Simulation summary

| crystal | symmetry | system | functional | average DOS within approximately ±0.2 eV of the Fermi level [states/eV per atom] |
|---|---|---|---|---|
| WMo₂C₃ | #8 | - | rev-vdW-DF2 | 0.193 |
| V₂C | #164 | (10-10) slab, film thickness 9.9 Å | DFT (PBEsol) | 0.848 |